First-principles data

formula & symmetry & system & method & remark & result \\
\hline
CdGa2Se2Te2 & C2 & Bi substituting for Te, 1 in 10 & PBEsol+D3(BJ) & - & net magnetic moment of the simulation cell (spin only) 0.997 μ_B; maximum spin magnetic moment on a single atom 0.217 μ_B \\
Pt4 Ta3(110) slab & I4/mmm & 4.7 Å thick & DFT (PBEsol) & - & γ_surf 2.1 J m-2 \\
LaRhSiN & P4/nmm & (100) surface, 5.9 Å film & hybrid DFT (HSE06) & doubtful: it includes the strain energy of another functional's geometry & γ_surf 1.7 J m-2 \\
Cs2 Ni1 P2 S6 & P2_1/c & rubidium replacing cesium, 1 in every 8 substituted & hybrid DFT (HSE06) & - & calculated widest DOS gap near the Fermi level EF 3.005 eV; calculated HOMO-LUMO gap 3.005 eV; net magnetic moment of the simulation cell (spin only) 8 μ_B; maximum spin magnetic moment on a single atom 1.585 μ_B \\
Ca1 P1 Zn1(100) slab & C2/m & 9.6 Å thick & N12 & - & electron work function 2.8 eV \\
N1 Ni6 Zn2 & - & slab cut parallel to the (111) plane, slab thickness of about 12 Å, surface indexed in the ordered cell & PBEsol+DMFT & - & long-time d-shell moment in the paramagnet (maximum over sites) 0.146 μ_B; maximum instantaneous local moment of a d shell 1.034 μ_B; quasiparticle mass renormalization 1.563 \\
Pd3 Se1(100) slab & Cmcm & 7.7 Å thick & hybrid DFT (HSE06) & - & calculated Eg 0.0 eV \\
TiNi5Cu2 & I4/mmm & (100) surface, 9.0 Å film & DFT (LDA) & - & density of electronic states g(E) within roughly 0.2 eV on either side of the Fermi level 0.809 states/eV per atom \\
YPd9In2 & P4/mmm & neutral Pd-on-In antisite, 24-atom cell, from the pure elements & TM & doubtful: it includes the strain energy of another functional's geometry & E_form 2.2 eV \\
N3 Y4 & R-3m & - & DFT (r2SCAN) & - & a-axis lattice constant 3.488 Å; c 34.59 Å; density 5.436 g/cc; mean nearest-neighbour distance 2.383 Å; min. internuclear distance 2.348 Å \\
Pt5 Sn2 & P4/mmm & - & PET-OMat-S (machine-learned potential) & - & arithmetic mean of the Voigt and Reuss shear moduli 56.21 GPa; Young's modulus E in the Hill approximation 151.9 GPa; second-order elastic constant C11 223.7 GPa; second-order elastic constant C12 144.7 GPa; second-order elastic constant C13 142.8 GPa; second-order elastic constant C33 221.2 GPa \\
1T-platinum diselenide & - & neutral selenium antisite on the platinum site, Pt-rich limit, 27-atom supercell & DFT (PBEsol) & doubtful: it includes the strain energy of another functional's geometry & E_form 2.0 eV \\
Ag1 B1 Pt2 & R3m & - & DFT (PBEsol) & - & second-order elastic constant C44 51.53 GPa \\
BaCaZnSb2 & Cmc21 & - & hybrid DFT (HSE06) & - & calculated widest DOS gap near the Fermi level EF 0.566 eV; calculated HOMO-LUMO gap 0.566 eV \\
WAl4 & Cm & Ga substituting for Al (site 4 of 7), 1 in 24 & SCAN & - & density of electronic states g(E) within roughly 0.4 eV on either side of the Fermi level 0.312 states/eV per atom \\
Nb1 Si8 W3 & P4/mmm & neutral silicon monovacancy (site 2 of 4), relative to the pure elements, supercell of 48 atoms & PET-OMat-S (machine-learned potential) & - & E_form 2.5 eV \\
Ba1 O4 Ru1 & P2_1/c & nitrogen replacing oxygen (site 4 of 4), 1 in every 16 substituted & SevenNet-l3i5+D3(BJ) (machine-learned potential) & - & substitutional energy 2.5 eV \\
Ir2 Mg1 O6 & P4_2/mnm & - & DFT (PBEsol) & - & density of electronic states g(E) within roughly 0.4 eV on either side of the Fermi level 0.507 states/eV per atom; arithmetic mean of the Voigt and Reuss shear moduli 89.75 GPa; Young's modulus E in the Hill approximation 237.5 GPa; second-order elastic constant C11 261.9 GPa; second-order elastic constant C12 201.4 GPa; second-order elastic constant C13 170.5 GPa \\
V4MnIr5 & P4/mmm & - & AM05 & doubtful: it includes the strain energy of another functional's geometry & formation energy -0.4 eV per atom \\
Cr8N & P42/mnm & (100) surface, 8.2 Å film & DFT (LDA) & doubtful: it includes the strain energy of another functional's geometry & γ_surf 3.5 J m-2 \\
Ca1 Ge2 Pd1 Rh1 & I-4m2 & neutral rhodium monovacancy, 25 atoms per supercell & DFT (r2SCAN) & - & density of electronic states g(E) within roughly 0.4 eV on either side of the Fermi level 0.470 states/eV per atom \\
Fe6 Ge2 Mn3 Si1 & Immm & - & PBEsol+DMFT & - & calculated Eg 0.0 eV \\
As4 Cd2 Ge1 Sn1 & I-4 & - & DFT (PBEsol) & - & atomic volume 26 Å³ per atom \\
PtCd4 & I4/m & - & hybrid DFT (HSE06) & - & calculated Eg 0.0 eV \\
Pt2 Se3 Te1 & P2/m & - & rVV10 & - & density of electronic states g(E) within roughly 0.4 eV on either side of the Fermi level 0.329 states/eV per atom \\
Au4 Cu5 Zn1(110) slab & C2/m & 11.2 Å thick & DFT (PBEsol) & - & density of electronic states g(E) within roughly 0.2 eV on either side of the Fermi level 0.338 states/eV per atom \\
In4GaAs4Sb & Cm & - & DFT (r2SCAN) & - & a-axis lattice constant 14.29 Å; lattice constant b 4.319 Å; c 10.58 Å; density 5.540 g/cc; mean nearest-neighbour distance 2.595 Å; conventional unit-cell parameter β 119.3 ° \\
B1 Y1 & R-3m & chlorine replacing boron, 1 in every 14 substituted & PET-MAD-S 1.6 (machine-learned potential) & - & substitutional energy 1.7 eV \\
lanthanum vanadite & - & slab cut parallel to the (100) plane, ca. 8 Å thick & hybrid DFT (HSE06) & not the ground state & net spin moment 0.4 μB/atom \\
Ga3 N6 Sc2 Y1 & C2/m & neutral gallium monovacancy (site 1 of 2), 36 atoms per supercell & DFT (PBEsol) & doubtful & net magnetic moment of the simulation cell (spin only) 0.343 μ_B; maximum spin magnetic moment on a single atom 0.051 μ_B \\
Hf1 Ir2 Sc1(110) slab & P4/mmm & 4.4 Å thick & TM & doubtful: it includes the strain energy of another functional's geometry & γ_surf 2.1 J m-2 \\
LiCd2AlSe4 & I-4 & Ga substituting for Al, 1 in 5 & vdW-DF & doubtful: it includes the strain energy of another functional's geometry & substitutional energy 1.0 eV \\